Simulation summary

Crystal  Symmetry  Functional  Result  measured
YAg2  I4/mmm  r2SCAN+rVV10  density ρ 8.08 g/cm^3; energy relative to competing phases -41 meV per atom; crystal binding energy relative to isolated atoms 3.87 eV per atom; DOS at EF 0.38 per eV per atom  -
Ta2Si  I4/mcm  r2SCAN  density ρ 13.49 g/cm^3; energy relative to competing phases -4 meV per atom; crystal binding energy relative to isolated atoms 7.47 eV per atom; DOS at EF 0.47 per eV per atom  density = 13.54 g/cm³ (tetragonal, X-ray density)
perovskite KTaO3  -  r2SCAN  density ρ 7.01 g/cm^3; energy relative to competing phases -86 meV per atom; crystal binding energy relative to isolated atoms 6.39 eV per atom  density = 7.022 g/cm³ (cubic perovskite, calculated from crystal structure)
ZrTi3As2  I4/mmm  PBEsol  density ρ 6.50 g/cm^3; DOS at EF 0.59 per eV per atom  -
NaVO2F2  P2_1  r2SCAN  density ρ 3.15 g/cm^3; crystal binding energy relative to isolated atoms 5.02 eV per atom  -
Ca2SnCl6  P-31m  r2SCAN+rVV10  density ρ 2.70 g/cm^3; energy relative to competing phases 40 meV per atom; crystal binding energy relative to isolated atoms 3.99 eV per atom  -
La2AgPaO6  P6_3/mmc  r2SCAN  density ρ 7.23 g/cm^3; crystal binding energy relative to isolated atoms 6.76 eV per atom  -
Zr6TcBi2  P-62m  r2SCAN  density ρ 8.65 g/cm^3; energy relative to competing phases -2 meV per atom; crystal binding energy relative to isolated atoms 5.38 eV per atom; DOS at EF 0.78 per eV per atom  -
BiBr3  P2_1/c  r2SCAN+D4  density ρ 5.70 g/cm^3; energy relative to competing phases 24 meV per atom  density = 5.594 g/cm³
TaPt  P4/mmm  PBEsol  density ρ 19.66 g/cm^3; DOS at EF 0.55 per eV per atom  -
Pt3In2Al  P6/mmm  r2SCAN  density ρ 11.87 g/cm^3; energy relative to competing phases 151 meV per atom; crystal binding energy relative to isolated atoms 4.87 eV per atom; DOS at EF 0.21 per eV per atom  -
CsBr2F  P4/mmm  rev-vdW-DF2  density ρ 3.95 g/cm^3; energy relative to competing phases 2 meV per atom  -
MgTi2NH  P3m1  r2SCAN  density ρ 3.47 g/cm^3; crystal binding energy relative to isolated atoms 4.49 eV per atom; DOS at EF 0.22 per eV per atom  -
RbIBr2  R-3m  r2SCAN+rVV10  density ρ 4.27 g/cm^3; energy relative to competing phases 35 meV per atom; crystal binding energy relative to isolated atoms 2.37 eV per atom  RbIBr2 (phase not stated): density = 3.84 g/cm³
Cs2UO4  I4/mmm  r2SCAN+rVV10  density ρ 6.65 g/cm^3; energy relative to competing phases -110 meV per atom; crystal binding energy relative to isolated atoms 5.59 eV per atom  density = 6.6 g/cm³ (tetragonal, 298 K)
Cs2PdCl4  P4/mmm  r2SCAN+rVV10  density ρ 3.39 g/cm^3; energy relative to competing phases 1 meV per atom; crystal binding energy relative to isolated atoms 3.30 eV per atom  density = 3.39 g/cm³ (tetragonal)
YGaI  R-3m  r2SCAN+rVV10  density ρ 5.48 g/cm^3; energy relative to competing phases -67 meV per atom; DOS at EF 0.20 per eV per atom  -
Li3Sr2Cu2N3  Cmmm  r2SCAN  density ρ 4.08 g/cm^3; energy relative to competing phases 31 meV per atom; crystal binding energy relative to isolated atoms 3.54 eV per atom  -
TlAgTa2O6  Imm2  r2SCAN  density ρ 8.71 g/cm^3; crystal binding energy relative to isolated atoms 6.12 eV per atom  -
NaN3  I-4m2  r2SCAN  density ρ 1.44 g/cm^3; energy relative to competing phases 74 meV per atom; crystal binding energy relative to isolated atoms 3.92 eV per atom  NaN3 (hexagonal, R-3m): density = 1.846 g/cm³ (293 K)
Bi2(IO3)3(IO4)  P2_12_12_1  r2SCAN  density ρ 6.22 g/cm^3; energy relative to competing phases -7 meV per atom; crystal binding energy relative to isolated atoms 3.06 eV per atom  -
Ba2SrO3  I4/mmm  r2SCAN+rVV10  density ρ 5.75 g/cm^3; energy relative to competing phases 27 meV per atom; crystal binding energy relative to isolated atoms 5.36 eV per atom  -
K2PdAs  Cmcm  r2SCAN+rVV10  density ρ 3.97 g/cm^3; energy relative to competing phases -13 meV per atom; crystal binding energy relative to isolated atoms 2.82 eV per atom; DOS at EF 0.35 per eV per atom  -
Li2MgF4  P4_122  r2SCAN  density ρ 2.71 g/cm^3; crystal binding energy relative to isolated atoms 4.64 eV per atom  -
LaPd2B2C  I4/mmm  r2SCAN  density ρ 7.93 g/cm^3; energy relative to competing phases 29 meV per atom; crystal binding energy relative to isolated atoms 5.93 eV per atom; DOS at EF 0.32 per eV per atom  -
P4O7S  P2_1/m  r2SCAN+rVV10  density ρ 2.72 g/cm^3; crystal binding energy relative to isolated atoms 4.83 eV per atom  -
LaBiI2F  P-3m1  r2SCAN  density ρ 6.00 g/cm^3; energy relative to competing phases 12 meV per atom; crystal binding energy relative to isolated atoms 4.07 eV per atom  -
RhSCl  Pmmn  r2SCAN+rVV10  density ρ 4.80 g/cm^3; energy relative to competing phases 17 meV per atom; crystal binding energy relative to isolated atoms 4.16 eV per atom  -
Rb2UTiO6  P4/nmm  r2SCAN  density ρ 6.31 g/cm^3; crystal binding energy relative to isolated atoms 5.81 eV per atom  -
Li8MgNp2O12  P-1  r2SCAN  density ρ 5.36 g/cm^3; energy relative to competing phases 46 meV per atom; crystal binding energy relative to isolated atoms 4.98 eV per atom  -
W2B2O9  Cmm2  r2SCAN  density ρ 4.14 g/cm^3; energy relative to competing phases 66 meV per atom; crystal binding energy relative to isolated atoms 6.48 eV per atom  -
Ca3Cu2FeN4  Pmmm  r2SCAN  density ρ 4.21 g/cm^3; crystal binding energy relative to isolated atoms 4.33 eV per atom; DOS at EF 0.189 per eV per atom  -